Fe2RuIrSr2Ge4 [C222] was studied in DFT (r2SCAN), where its net magnetization equals 0.50 μB per atom.